Simulation summary

RPBE predicts that In5Te (Cm) (remark: +0.25 eV on another face) has a RPBE-calculated ΔE_ads(H) − ΔE_ads(OH) of 0.45 eV.
RPBE predicts that orthorhombic PbCu₂Y₂ (Cmmm, No. 65) (remark: +1.03 eV and +1.40 eV on other faces) has a RPBE-calculated ΔE_ads(H) − ΔE_ads(OH) of 1.07 eV.
RPBE predicts that BaAu12 (I4/mmm) has a RPBE-calculated ΔE_ads(H) − ΔE_ads(OH) of 0.06 eV.
RPBE gives tetragonal Zn₄CuRh₃ (I4/mmm, No. 139) (remark: −0.67 eV on another face) a RPBE-calculated ΔE_ads(H) − ΔE_ads(OH) of -0.46 eV.